Calculated properties

PbSrHfTiO6 in Pmm2 by DFT-PBEsol → formation energy from the elements -2.9 eV per atom